Simulation summary

YAlWO6 (space group P312) by DFT-PBEsol (remark: without LO-TO splitting) → highest Γ-point phonon frequency 810 cm⁻¹
CsNaCdTe2 (space group I-4m2) by DFT-PBEsol (remark: without LO-TO splitting) → highest Γ-point phonon frequency 209 cm⁻¹
Ta2N (space group P-31m) by DFT-r2SCAN (remark: without LO-TO splitting) → highest Γ-point phonon frequency 617 cm⁻¹
LaCo2In2B (space group P4/mmm) by DFT-PBEsol (remark: without LO-TO splitting) → highest Γ-point phonon frequency 468 cm⁻¹